DFT results

With DFT-r2SCAN, we obtain for neutral V(Ti) in tetragonal Ti2Ba3O6 in I4/mmm, tetragonal (44-atom supercell, elemental reference states) a defect formation energy of 1.9 eV.

With DFT (LDA), we obtain for neutral Cu(i) in tetragonal CuTiSb in I4/mmm, tetragonal (30-atom supercell, elemental reference states) (remark: doubtful: it includes the strain energy of another functional's geometry) a defect formation energy of 0.8 eV.

Calculations on neutral Sr(In) (5-fold site) in triclinic Ga4In7Sr3 in P-1, triclinic (28-atom supercell, elemental reference states) with r2SCAN+rVV10 (remark: doubtful: a reported test of magnetic order or of stability may not show what is said of it) yield a defect formation energy of 0.3 eV.

Calculations on a neutral O vacancy in Ba2LuBiO6 in Fm-3m (30-atom cell, from the pure elements) with r2SCAN+D3(BJ) yield a defect formation energy of 2.8 eV.

With AM05, we obtain for a neutral Ba vacancy in Ba2CaTaO6 in C2/m (30-atom cell, from the pure elements) (remark: doubtful: it includes the strain energy of another functional's geometry) a defect formation energy of 9.0 eV.

Calculations on neutral As(Al) (next to 1 As and 3 Sb) in monoclinic Al2In2AsSb3 in Pm, monoclinic (32-atom supercell, elemental reference states) with OFR2 (remark: doubtful: it includes the strain energy of another functional's geometry) yield a defect formation energy of 1.6 eV.

Calculations on neutral V(Ti) (4-fold site) in rhombohedral Ti8CN4 in R-3m, rhombohedral (26-atom supercell, elemental reference states) with MACE-MPA-0 (machine-learned potential) yield a defect formation energy of 4.0 eV.

Calculations on neutral Te(S) (site 2 of 7) in trigonal VW3S7Te in P3m1, trigonal (36-atom supercell, elemental reference states) with MS0 (remark: doubtful: it includes the strain energy of another functional's geometry) yield a defect formation energy of 1.4 eV.

With N12, we obtain for a neutral Se vacancy in YAgSeTe in Cmm2 (32-atom cell, from the pure elements) (remark: doubtful: it includes the strain energy of another functional's geometry) a defect formation energy of 2.7 eV.

With DFT-PBEsol, we obtain for neutral N(i) in tetragonal AgAu5 in P4/mmm, tetragonal (24-atom supercell, Ag-rich conditions) a defect formation energy of 3.9 eV.

With DFT-HSE06, we obtain for neutral V(Ge) (site 2 of 5) in monoclinic GaTi4Ge7 in C2, monoclinic (48-atom supercell, elemental reference states) (remark: doubtful: it includes the strain energy of another functional's geometry) a defect formation energy of 1.2 eV.

Calculations on neutral Y(i) in tetragonal GaAu2Y3 in P4/mmm, tetragonal (24-atom supercell, elemental reference states) with r2SCAN+SOC (remark: doubtful: it includes the strain energy of another functional's geometry) yield a defect formation energy of 3.9 eV.

Calculations on neutral V(Al) (site 1 of 7) in monoclinic Al7P5As2 in Cm, monoclinic (42-atom supercell, elemental reference states) with DFT-PBEsol (remark: doubtful) yield a defect formation energy of 5.1 eV.

With DFT-r2SCAN, we obtain for neutral V(Sn) (site 6 of 6) in monoclinic ZnSn6CdO8 in Pm, monoclinic (32-atom supercell, elemental reference states) (remark: doubtful: it includes the strain energy of another functional's geometry) a defect formation energy of 1.7 eV.

Calculations on neutral V(As) (site 2 of 3) in rhombohedral Ga4In3As7 in R3, rhombohedral (28-atom supercell, elemental reference states) with DFT-PBEsol yield a defect formation energy of 3.3 eV.

With PET-OMat-S (machine-learned potential), we obtain for neutral V(C) (next to 3 Ge and 1 Si) in rhombohedral GeSi7C2 in R3m, rhombohedral (30-atom supercell, elemental reference states) a defect formation energy of -0.1 eV.

Calculations on neutral V(Bi) in tetragonal BiMoTi2 in P4/mmm, tetragonal (32-atom supercell, elemental reference states) with TM (remark: doubtful: it includes the strain energy of another functional's geometry) yield a defect formation energy of 1.9 eV.

Calculations on neutral B(Al) in hexagonal Al2Fe6B in P-62m, hexagonal (27-atom supercell, elemental reference states) with DFT-HSE06 (remark: doubtful: it includes the strain energy of another functional's geometry) yield a defect formation energy of 0.9 eV.

With DFT-r2SCAN, we obtain for a neutral Cr vacancy (next to 9 Cr and 5 V) in V3Cr5 in P4/mmm (32-atom cell, Cr-rich) a defect formation energy of 3.3 eV.

With DFT-r2SCAN, we obtain for neutral H(i) in orthorhombic Cd3MgO4 in Cmmm, orthorhombic (32-atom supercell, elemental reference states) a defect formation energy of 1.1 eV.

Calculations on neutral Cu(Ni) (5-fold site) in tetragonal Ga4CuNi3Ca2 in P-4m2, tetragonal (30-atom supercell, elemental reference states) with PET-OMat-S (machine-learned potential) yield a defect formation energy of 0.4 eV.

With optB88-vdW, we obtain for neutral Li(i) in monoclinic Al7GaP7As in Cm, monoclinic (32-atom supercell, elemental reference states) (remark: doubtful: it includes the strain energy of another functional's geometry) a defect formation energy of 0.5 eV.

With DFT-PBEsol, we obtain for neutral Rh(Ir) in hexagonal Sn3RhIr2Mg3 in P-62m, hexagonal (27-atom supercell, elemental reference states) a defect formation energy of -0.3 eV.

Calculations on neutral Se(Sn) in a sheet of SnPdSe4 (36-atom supercell, elemental reference states) with DFT-HSE06 yield a defect formation energy of 2.1 eV.

Calculations on neutral V(In) (10-fold site) in orthorhombic In2AgAu2 in Pmmn, orthorhombic (30-atom supercell, elemental reference states) with DFT-PBEsol yield a defect formation energy of 1.4 eV.

With DFT-r2SCAN, we obtain for neutral V(Mn) in cubic Mn2TiSb in Fm-3m, cubic (32-atom supercell, elemental reference states) (remark: doubtful) a defect formation energy of 0.0 eV.

Calculations on neutral N(i) in monoclinic iridium (Ir) in C2/m, monoclinic (27-atom supercell, elemental reference states) with DFT-HSE06 (remark: doubtful: it includes the strain energy of another functional's geometry) yield a defect formation energy of 2.9 eV.

Calculations on neutral V(Al) in trigonal AlGa2InP4 in P3m1, trigonal (32-atom supercell, elemental reference states) with DFT-PBEsol (remark: doubtful) yield a defect formation energy of 4.5 eV.

Calculations on neutral antisite vanadium on the aluminum sublattice in tetragonal AlV2 in I4/mmm, tetragonal (27-atom supercell, Al-rich conditions) with PET-OMat-S (machine-learned potential) yield a defect formation energy of 1.0 eV.

With DFT-HSE06, we obtain for neutral V(B) in tetragonal Co2BaB2 in I4/mmm, tetragonal (25-atom supercell, elemental reference states) (remark: doubtful: it includes the strain energy of another functional's geometry) a defect formation energy of 2.8 eV.

Calculations on a neutral N vacancy (next to 2 Mo and 4 Zr) in Zr3MoC2N2 in P1 (32-atom cell, from the pure elements) with DFT-HSE06 (remark: doubtful: it includes the strain energy of another functional's geometry) yield a defect formation energy of 1.6 eV.

Calculations on neutral Li(i) in monoclinic GeS2O8 in C2/m, monoclinic (33-atom supercell, elemental reference states) with r2SCAN+D3(BJ) (remark: doubtful) yield a defect formation energy of -2.5 eV.